r2SCAN molecular dynamics predicts that the recoil ejection of C from the surface of H-terminated 4H-SiC(0001) with one H bonded to every topmost Si (25° off-normal (outward) kick at a random open azimuth to the C with 4 C-Si bonds to the surface, height 2.10 Å below the highest atom, 19.69 eV, one trajectory, 0.98 nm² cell, 0 K) has a magnetisation integrated within the C's atomic spheres at t = 35.49 fs of 0.98 μ_B, a magnetisation integrated within the C's atomic spheres at t = 47.46 fs of 1.06 μ_B, a magnetisation integrated within the C's atomic spheres at t = 60.97 fs of 1.07 μ_B and a magnetisation integrated within the C's atomic spheres at t = 77.66 fs of 1.05 μ_B.
PBEsol on HSE06 geometries gives W on Ga's site in zinc-blende GaAs (F-43m) (charge 0, spin 1/2, about D2d symmetry, nucleus: W with 4 As at 2.45 Å, part of the defect and with the most spin) (remark: transition-metal guests' couplings missed their lab check; the ground state is unsure; much of the isotropic part may be the PAW potential's error; the PAW potential made test molecules' isotropic parts too large; the orbital term is left out, and may be large; the isotropic part lacks core polarization) a tungsten-183 isotropic HFCC of -24.9 MHz.
PBEsol with a finer k-mesh on r2SCAN+rVV10 geometries predicts that a ferroelectric o-phase (Pca21) Hf$_{0.5}$Zr$_{0.5}$O$_{2}$ (001) layer between two grounded Mo (110) contacts (film of 8 cation layers, cation-ordered alloy, lattice-matched bcc Mo, sharp interfaces and one domain, cubic fluorite as the P = 0 reference, first metal plane of the top electrode made of Al, P up, toward the top interface) (remark: the same calculation in HSE06 missed its lab check) has an n-type Schottky barrier with polarisation pointing away from the interface of 1.25 eV, a Schottky barrier for electrons Φ$_{Bn}$ (P toward the contact) of 0.44 eV, a hole Schottky barrier height with polarization pointing away from the interface of 2.77 eV and a φ$_{Bp}$ at the interface where P points from the film into the electrode of 3.57 eV.
rev-vdW-DF2 gives an ordered monolayer of the thiol C6H6S (R-SH → RS* + ½ H2, R = phenyl) on clean NiAl(110) (molecules packed at 3.46 per nm², 2 to a cell) (remark: not checked against measurements) a per-molecule reaction energy ΔE$_{r}$ (from the uncoated surface and gaseous reactant, ΔE$_{r}$ < 0 favorable) of -1.43 eV, an areal reaction energy ΔE/A (uncoated surface and gas as reference, ΔE < 0 favorable) of -5.0 eV/nm² and a substrate work function before coating of 4.91 eV.
r2SCAN+rVV10 predicts that the band of the C-H stretch of CH3 bonded to three Mo (one mode per cell) at the reacting site after the step OMe* → O* + CH3* (earlier: OMe is adsorbed alone) on bare Mo(110) (1.1 nm² cell) (remark: such values missed their lab check in r2SCAN+rVV10; the product may have lower forms) has a wave number (harmonic) of 3033 1/cm, a Morse estimate of the anharmonic vibrational wave number of 2901 1/cm and a harmonic frequency with H replaced by D of 2228 1/cm.
DD-PBE0 on HSE06 geometries predicts that a N–Ti defect pair ($\mathrm{N_{O}}$–$\mathrm{Ti_{In}}$) in cubic indium(III) oxide (charge +1, spin 1/2, on the In site with 6 O at a mean 2.19 Å, about C1 symmetry, nucleus: Ti with 5 O at 1.90 to 2.19 Å and 1 N at 2.02 Å, part of the defect, 2.02 Å from the atom with the most spin) (remark: not checked against measurements; this charge is never the stable one) has an e²qQ/h of ⁴⁷Ti of -23.6 MHz.
ωB97X-D3(BJ) predicts that the saddle point for the gas-phase BBr$_{2}$OH + H$_{2}$O → BBr(OH)$_{2}$ + HBr protonolysis reaction (singlet pathway) has a breaking B–Br bond length of 2.54 Å, a Mayer bond order for the B-Br bond being cleaved of 0.50, a breaking H–O bond length of 1.13 Å, a Mayer bond order for the H-O bond being cleaved of 0.55, a d(B–O) of the forming bond of 1.50 Å and a MBO(B···O) for the bond being formed of 0.96.
r²SCAN gives Zn hopping between interstitial positions in hafnium carbide (Fm-3m, No. 225) a Bader charge of Zn in the lowest-energy configuration of 0.41 e, a m_Zn, lowest-energy state of 0 μ_B, a relaxation volume in the lowest-energy state of 17.7 Å^3, a shortest Zn-C distance in the lowest-energy state of 2.03 Å and a shortest Zn-Hf distance in the lowest-energy state of 2.32 Å.
HSE06 on r2SCAN geometries predicts that an O atom (bonded to 3 In and 1 Ga; 3.24 Å from the defect) at an O vacancy (charge 0; the missing O was bonded to 2 In and 2 Ga; nearest metals In at 1.7 Å, Ga at 1.7 Å, In at 2.1 Å, Ga at 2.9 Å and Ga at 3.6 Å) in amorphous In-Ga oxide (In:Ga = 2:1) (remark: such values missed their lab check; a learned potential made the glass; includes a lasting rearrangement of the glass) has a ¹⁷O QCC (C_Q) of -2.69 MHz.
harmonic transition-state theory on optB88-vdW//rev-vdW-DF2 predicts that the reaction Rh(acac)(cod)* → Rh(acac)* + cod* on Rh(111) precovered with 23.5 B per nm² (1.57 nm² cell, acac: acetylacetonate, cod: 1,5-cyclooctadiene) (remark: the same calculation in rev-vdW-DF2 missed its lab check on clean surfaces' barriers; the surface itself rearranges; an adsorbed state may be short-lived; the layer has a lower arrangement that the search missed; the barrier may be far too high, as the path may not begin at the reactant's lowest pose; the layer rearranges into a higher form than its reference, and a lower one may exist; the search may have missed a lower arrangement of the layer; the path may rise further; only an estimate, as no saddle converged; may be too fast, as any rise to the separated fragments isn't counted) has a log10 k$_{f}$(200 °C) in s⁻¹ of 5.4, a log10 k$_{f}$(300 °C) in s⁻¹ of 6.8 and a log10 k$_{f}$(400 °C) in s⁻¹ of 7.7.
r2SCAN on r2SCAN+rVV10 geometries predicts that the adsorbed product of the step O-H* + O-Si(SiCl3)Cl2* → (O)2Si(SiCl3)Cl* + HCl (earlier: Si2Cl6 binds at O-H and loses Cl as HCl; SiCl3 = trichlorosilyl) on Si(100)-(2×1), with one OH and one H on each dimer, and every OH on the same side of the row (coverage 0.85 per nm²) (remark: the surface is metastable, as it has a lower form; the product may have lower forms) has an adsorbate-induced VL shift vs. the surface before adsorption of 0.59 eV.
rev-vdW-DF2 gives CH$_{3}$CH$_{2}$OH(a) → CH$_{3}$CHOH(a) + H(a) on Ru(0001) precovered with 1.3 hexafluoroacetylacetonato ligands/nm² (1.59 nm² cell, hfac: hexafluoroacetylacetonate) (remark: not checked against measurements) a surface reaction energy ΔE, each adsorbate in its own cell of 0.07 eV.
RPBE ΔSCF on r2SCAN+rVV10 geometries gives a C atom (in C8H13Pt; bonded to 3 H and Pt; one of 2 alike) of the adsorbed product of the step Pt(MeCp)Me3 → Pt(MeCp)Me2* + Me* on bare Cu(111) (coverage 1.14 per nm²) (remark: its lab check passed, but had no case like this; the product may have lower forms) a C 1s BE (vs. E$_{F}$, one-point calibration to experiment) of 283.92 eV.
ωB97M-V/SMD//B3LYP-D4 gives SiH(OH)$_{2}$-SiH$_{3}$ + H$_{2}$O$_{2}$ + F⁻ in water, oxidation at the Si-Si bond (cluster model of silicon) (3 additional explicit water molecules, 1 M preassociated etchant, stepwise oxidation) (remark: this method missed its lab check; the change with temperature is unreliable) a ΔG‡ at 80 °C (maximum rise in G from the reactants or any prior minimum) of 73.5 kJ/mol and a log10 of the per-bond transition state theory rate in s⁻¹ at 80 °C with 1 M preformed etchant complex of 2.0.
HSE06 at r2SCAN's lattice gives a Ga–P defect pair ($\mathrm{Ga_{Si}}$–$\mathrm{P_{Ge}}$) in zincblende SiGe (F-43m, No. 216) (an ordered alloy, charge 0, C3v symmetry, local vibrational mode: the highest of 4, 2-fold degenerate) a harmonic frequency calculated in the 64-atom host supercell with one k-point of 442 1/cm.
r²SCAN gives a single interstitial Mg atom in a-TaC (largest-void insertion with ionic relaxation, mean of the per-site values) (remark: not checked against measurements; a learned potential made the glass; an estimate, as the glass settled further at some sites; the glass settled further at some sites) a dissolution energy relative to bulk Mg of -0.51 eV.
r2SCAN on PBEsol geometries gives randomly placed I atoms on Ta sites in Ta (Im-3m) (3.0 per 100 lattice sites) a N(E$_{F}$) of 1.1 states/(eV atom).
LAK on r2SCAN geometries predicts that an In atom (bonded to 5 O; 3.53 Å from the defect) at an O vacancy (charge +2; the missing O was bonded to 3 In and 1 Zn; nearest metals Zn at 2.2 Å, In at 2.4 Å, In at 2.5 Å, In at 2.6 Å and In at 3.0 Å) in amorphous In-Ga-Zn oxide (In:Ga:Zn = 5:1:3) (remark: such values missed their lab check, which had only other elements; a learned potential made the glass) has a C_Q(¹¹⁵In) of 153 MHz.
HISS predicts that C on Si's site next to interstitial H in alpha-quartz SiO2 (P3221) (net spin 1 μB at charge 0 and 0 μB at charge -1, in a metastable form at charge -1) (remark: it has rearranged away from the named sites; one charge is never the lowest (negative U); this method missed its lab check) has a (0/-1) defect level above the top of the valence band of 7.01 eV and a (0/-1) defect level below the bottom of the conduction band of 1.96 eV.
r2SCAN+rVV10 predicts that the band of the bend of OH bonded to two Hf (the higher in wavenumber of 2 such; 2 modes per cell) at the reacting site before the step O-H* + MoF6 → O-MoF5* + HF on hydroxyl-terminated monoclinic HfO$_{2}$(-111) with 2.3 terminal and 2.3 bridged OH per nm² (1.3 nm² supercell) (remark: such values missed their lab check in r2SCAN+rVV10; other bonds also changed, which the equation doesn't show) has a mean harmonic wavenumber weighted by IR intensity of 1083 1/cm and a harmonic frequency with H replaced by D of 786 1/cm.
RPBE ΔSCF on r2SCAN+rVV10 geometries gives an F atom (in CF; bonded to C) of reacted CF2 (split into CF (on Co) and F (on Co)) on clean Co(0001) surface (surface concentration Γ = 1.19 nm⁻²) (remark: not checked against measurements; other products may be lower) a BE(F 1s) + Φ(adsorbate-free surface) − BE(F 1s, F bonded to C in CF$_{2}$ gas) of -4.62 eV.
a mean-field microkinetic model on rev-vdW-DF2 (worse than guessing on published processes) gives thermal ALD of HfSi on HfSi(210) with Si termination (lattice axes b < c < a), Hf(N(CH$_{3}$)$_{2}$)4 then SiH$_{3}$Cl (doses: 10 Pa for 2 s then 100 Pa for 10 s, with 5 s purges) (remark: this model missed its lab check; growth from the precursor alone may be false; the model has no sink for the precursor's carbon, so any that stays limits growth; saturation is unsure, as dense layers rebuild the surface; no growth of HfSi, with solid SiC favoured; that may be false, as this functional puts deposition too far uphill) a net GPC (Hf, 100 °C) of 0.00 atoms/nm², a net GPC (Si, 100 °C) of 0.00 atoms/nm², a net GPC (Hf, 200 °C) of 0.013 atoms/nm², a net GPC (Si, 200 °C) of 0.026 atoms/nm², a net GPC (Hf, 400 °C) of 0.00 atoms/nm² and a net GPC (Si, 400 °C) of 0.00 atoms/nm².
r2SCAN with HSE06 band edges + a hydrogenic model with r2SCAN's band mass gives P in an interstitial position ($\mathrm{P_{i}}$) in ordered inverse spinel zinc orthostannate (P4$_{1}$22, No. 91) (at the chemical-potential limit giving the lowest formation energy, Δμ(P) = -1.92 eV (elemental reference)) (remark: a lower state may be missing; not checked against measurements) a formation energy at the VBM for charge state 0 of 6.02 eV.
PBEsol on r2SCAN geometries predicts that dissolved Ag in MoP (P-6m2) (rich limits set by the pure elements or spontaneous vacancies, ignoring other compounds) (remark: the same calculation in r2SCAN missed its lab check; this route is in doubt) has an equilibrium activation energy for diffusion by the Mo vacancy mechanism, relative to its most stable site (Mo-rich limit) of 7.07 eV and an equilibrium E$_{a}$ for Mo-vacancy-assisted diffusion from the ground-state site, P-rich of 4.73 eV.
r²SCAN predicts that an O atom (bonded to 4 In; 2.75 Å from the defect) at interstitial H (charge +1; as a hydroxyl; nearest metals Zn at 2.6 Å, In at 2.7 Å, In at 3.0 Å, In at 3.0 Å and In at 3.0 Å) in amorphous In-Ga-Zn oxide (In:Ga:Zn = 2:1:1) (remark: not checked against measurements; a learned potential made the glass; includes a lasting rearrangement of the glass; without the cell's charged background, about 0.2 eV higher per unit of positive charge; with the core hole its sign may differ) has an O 1s XPS binding energy shift (initial-state approximation) referenced to the mean of all O sites in the defect-free film of 0.31 eV and an initial-state O 1s core-level binding energy shift relative to the same atom in the defect-free structure of -0.02 eV.
PBEsol on r2SCAN geometries gives vacancy-assisted Au migration in Ti$_{2}$AlN (P6$_{3}$/mmc, No. 194) (Al-site substitutional–vacancy pair, vacancy also on the Al site) (remark: the same calculation in r2SCAN missed its lab check; diffusion in real samples may be far faster) a diffusion activation energy at the equilibrium vacancy concentration, bulk Al reference of 3.94 eV.
RPBE on r2SCAN geometries gives titanium in place of an ruthenium atom in amorphous Ru$_{72}$B$_{28}$ (averaged over the different sites) (remark: not checked against measurements; a learned potential made the glass) a substitutional energy with respect to bulk titanium and bulk ruthenium of -1.62 eV.
HSE06 on r2SCAN+rVV10 geometries gives a cubic-derived (Fm-3m) ZrO$_{2}$ (100) film with 6 layers of metal ions and vacuum on both sides (each surface carrying 1 added H$_{2}$O per 26 Å²) (remark: not checked against measurements) an energy of the parent bulk crystal relative to the bulk monoclinic (P21/c) phase of 169.9 meV per cation.
r2SCAN+rVV10//rev-vdW-DF2 gives atomic Al adsorbed on Al-terminated Al3Ti(110) precovered with 17.1 Al per nm² (1.4 nm² cell) (remark: the same calculation in rev-vdW-DF2 missed its lab check on clean surfaces; the surface itself rearranges; the layer rearranges into a higher form than its reference, and a lower one may exist) a ΔE$_{f}$ (reference: Al(s)) of 0.45 eV and an adsorption energy difference from the bare surface (positive if weaker) of 0.38 eV.
ωB97M-V//r2SCAN+rVV10 predicts that the etch reaction BaF2(s) + PMe3(g) → BaF2(PMe3)(g) of bulk BaF2 (Fm-3m) (remark: only r2SCAN+rVV10 has a lab check's verdict) has an overall reaction energy per atom removed of 3.54 eV.
HSE06 on r2SCAN geometries gives a Zn atom (bonded to 4 O at 1.93 to 2.01 Å) in amorphous GaZnO_x (Ga/Zn = 1/5) (quenched structure 5, no defects) (remark: such values missed their lab check; a learned potential made the glass) a zinc-67 quadrupolar coupling C_Q of 19.5 MHz.
ωB97M-V//r2SCAN+rVV10 predicts that the reaction Hf(acac)* + 3 F* → Hf vacancy + HfF3(acac)(g) at a top Hf atom (originally bonded to 6 F) on (-111) HfF$_{4}$ (surface unit cell of 1.78 nm²) (remark: not checked against measurements) has a desorption energy of the etching product of 3.53 eV.